Computed values

optB88-vdW run on SSeTi (P3m1) finished: density of states within about 0.2 eV of the Fermi level = 0.200 states/eV per atom, mean Fermi velocity = 3.251 10⁵ m/s
PBE+D3(BJ) run on NbReSe2Te2 (P-6m2), under 3 GPa finished: density of states within about 0.2 eV of the Fermi level = 0.939 states/eV per atom
DFT (r2SCAN) run on CoCu (Cmmm), under 10 GPa finished: density of states within about 0.2 eV of the Fermi level = 0.667 states/eV per atom, mean Fermi velocity = 4.352 10⁵ m/s, spin polarisation near the Fermi level = -59.34 %, largest spin moment on one atom = 1.809 μB
r2SCAN+rVV10 run on Al3Co2CuW2 (Pmmm) finished: density of states within about 0.2 eV of the Fermi level = 0.754 states/eV per atom
LDA (VWN) run on Ag2CuSn (P21/m) finished: density of states within about 0.2 eV of the Fermi level = 0.250 states/eV per atom
r2SCAN+rVV10 run on B2 MgAg (Pm-3m) finished: density of states within about 0.2 eV of the Fermi level = 0.262 states/eV per atom, mean Fermi velocity = 13.80 10⁵ m/s
DFT-PBE run on VMnAs (P4/nmm) finished: density of states within about 0.2 eV of the Fermi level = 1.078 states/eV per atom, spin polarisation near the Fermi level = -3.36 %, largest spin moment on one atom = 2.548 μB
DFT-PBEsol run on Ag2NiSn (Pmm2), biaxially strained by +4.5% in the (001) plane finished: density of states within about 0.2 eV of the Fermi level = 0.486 states/eV per atom, energy relative to the unstrained cell = 21.89 meV/atom, mean in-plane stress, positive in tension = 4.777 GPa
DFT-PBE run on InSe3Zr2 (P-3m1) finished: density of states within about 0.2 eV of the Fermi level = 0.591 states/eV per atom
DFT-PBEsol run on NbMoCo4 (F-43m), +3% uniaxial strain along [111] finished: density of states within about 0.2 eV of the Fermi level = 1.760 states/eV per atom, energy relative to the unstrained cell = 10.44 meV/atom, uniaxial stress, positive in tension = 9.749 GPa
DFT (r2SCAN) run on anti-NiAs-type NNb, +1% [0001] uniaxial strain finished: density of states within about 0.2 eV of the Fermi level = 0.183 states/eV per atom, mean Fermi velocity = 4.111 10⁵ m/s, energy relative to the unstrained cell = 1.920 meV/atom, uniaxial stress, positive in tension = 5.913 GPa
DFT-PBEsol run on AgInSi (I4mm) finished: density of states within about 0.2 eV of the Fermi level = 0.405 states/eV per atom, mean Fermi velocity = 10.46 10⁵ m/s
DFT (r2SCAN) run on FeInNP (Pmm2), biaxially strained by +3% in the (001) plane finished: density of states within about 0.2 eV of the Fermi level = 0.571 states/eV per atom, mean Fermi velocity = 3.683 10⁵ m/s
DFT (r2SCAN) run on Ru (Fm-3m) finished: density of states within about 0.2 eV of the Fermi level = 1.058 states/eV per atom, mean Fermi velocity = 6.940 10⁵ m/s
DFT-PBEsol run on Hf2N5Nb2W (Immm) finished: density of states within about 0.2 eV of the Fermi level = 0.404 states/eV per atom
r2SCAN+rVV10 run on AlAsGaN (Pmm2), biaxially strained by +0.75% in the (001) plane finished: density of states within about 0.2 eV of the Fermi level = 0.119 states/eV per atom
DFT-PBEsol run on Nb (Im-3m) finished: density of states within about 0.2 eV of the Fermi level = 1.466 states/eV per atom, mean Fermi velocity = 5.782 10⁵ m/s, shear modulus (Hill average) = 30.44 GPa, Young's modulus (Hill average) = 86.57 GPa, elastic constant C11 = 266.4 GPa, elastic constant C12 = 143.7 GPa [experiment: shear modulus = 37.5 GPa (bcc), Young's modulus = 100 GPa (bcc), C11 = 245 GPa (single crystal, 298 K), C12 = 138.7 GPa (single crystal, 300 K)]
r2SCAN+D3(BJ) run on Mg3Au (P63/mmc) finished: density of states within about 0.2 eV of the Fermi level = 0.289 states/eV per atom
WC run on CuInSn (I4mm) finished: density of states within about 0.2 eV of the Fermi level = 0.419 states/eV per atom, mean Fermi velocity = 10.73 10⁵ m/s
DFT-PBEsol run on Se2V, free-standing 2D crystal, in the unit cell of SnSe2 finished: density of states within about 0.2 eV of the Fermi level = 1.315 states/eV per atom, spin polarisation near the Fermi level = 88.02 %, largest spin moment on one atom = 1.385 μB
rSCAN run on MnNbO2S2 (Pm), at 8 GPa finished: density of states within about 0.2 eV of the Fermi level = 0.317 states/eV per atom, spin polarisation near the Fermi level = 35.27 %, largest spin moment on one atom = 3.227 μB
optB88-vdW run on B2 AlIr (Pm-3m) (remark: doubtful) finished: density of states within about 0.2 eV of the Fermi level = 0.275 states/eV per atom
DFT-PBE run on CrIP (P-6m2), in the unit cell of MoPI finished: density of states within about 0.2 eV of the Fermi level = 0.713 states/eV per atom, spin polarisation near the Fermi level = 58.73 %, largest spin moment on one atom = 3.382 μB
DFT (r2SCAN) run on CuIn (R-3m) finished: density of states within about 0.2 eV of the Fermi level = 0.347 states/eV per atom, mean Fermi velocity = 12.53 10⁵ m/s
DFT-PBE run on Ni2Cu3 (C2/m), +1.5% biaxial strain in the (100) plane (remark: doubtful) finished: density of states within about 0.2 eV of the Fermi level = 0.730 states/eV per atom
DFT-PBEsol run on ZrTiSe4 (P-4m2), at 0.5 GPa (remark: doubtful) finished: density of states within about 0.2 eV of the Fermi level = 0.130 states/eV per atom
DFT-PBE run on Al3CoCu2 (P4/mmm) finished: density of states within about 0.2 eV of the Fermi level = 0.319 states/eV per atom, spin polarisation near the Fermi level = -15.09 %, largest spin moment on one atom = 0.501 μB
DFT-PBEsol run on InNbO2 (R-3m) finished: density of states within about 0.2 eV of the Fermi level = 0.490 states/eV per atom, mean Fermi velocity = 5.119 10⁵ m/s
DFT-PBEsol run on C4HfNbTa2 (Cmmm) finished: density of states within about 0.2 eV of the Fermi level = 0.318 states/eV per atom
DFT (r2SCAN) run on GaGe2SbTe5 (P3m1), biaxially strained by +0.5% in the (0001) plane finished: density of states within about 0.2 eV of the Fermi level = 0.228 states/eV per atom
vdW-DF run on BaPdNiAs2 (I-4m2), -0.5% biaxial strain in the (110) plane finished: density of states within about 0.2 eV of the Fermi level = 0.757 states/eV per atom, energy relative to the unstrained cell = 0.129 meV/atom, mean in-plane stress, positive in tension = -0.328 GPa
DFT-PBEsol run on Re3B (Cmcm), -1.5% uniaxial strain along [100], other dimensions held finished: density of states within about 0.2 eV of the Fermi level = 0.524 states/eV per atom, energy relative to the unstrained cell = 5.682 meV/atom, uniaxial stress, positive in tension = -10.05 GPa